DFT results

We ran PET-OMat-S (machine-learned potential) on hexagonal titanium nickel gallium nitride (Ti$_{4}$NiGaN$_{2}$) in P$\bar{6}$m2 and found that its volume per atom is 12.5 Å³/atom.
We ran DFT-r2SCAN on monoclinic Al$_{6}$Ga$_{2}$N$_{6}$AsP in Cm (uniaxial strain ε = +1% along [100]) and found that its volume per atom is 13.0 Å³/atom.
We ran DFT-HSE06 on SiN2 in Pa-3 (-2.4% uniaxial strain along [001]) and found that its volume per atom is 7.1 Å³/atom.
We ran DFT-HSE06 on orthorhombic CdK$_{2}$SiTe$_{4}$ in Fmm2 (under biaxial strain of +0.75% in the (010) plane) and found that its volume per atom is 34.2 Å³/atom.
We ran DFT-PBEsol on monoclinic Pb$_{2}$Sn$_{4}$Se$_{3}$Te$_{3}$ in P2/m (under 2 GPa) and found that its volume per atom is 28.3 Å³/atom.
When monoclinic lanthanum copper silicide (La$_{2}$CuSi$_{2}$) in C2/m is calculated with DFT-PBEsol, the volume per atom is 21.9 Å³/atom.
We ran BLYP on BaCaPt in P4/nmm and found that its volume per atom is 32.7 Å³/atom.
When monoclinic ZrVS$_{2}$Se$_{2}$ in C2/m is calculated with r2SCAN+rVV10, the volume per atom is 21.6 Å³/atom.
We ran DFT-r2SCAN on YAu2GaAl in P4/nmm (-1.6% biaxial strain in the (001) plane) and found that its volume per atom is 19.3 Å³/atom.
We ran DFT-PBEsol on In2CoNiSn2 in R3m and found that its volume per atom is 19.1 Å³/atom.
When rhombohedral TiSiC$_{2}$ in R3m (ordered, space group R3m, 50% unlike pairs) is calculated with PET-OMAD-S (machine-learned potential), the volume per atom is 11.6 Å³/atom.
When CdZnGe2As4 in I-4 is calculated with DFT-HSE06, the volume per atom is 24.0 Å³/atom.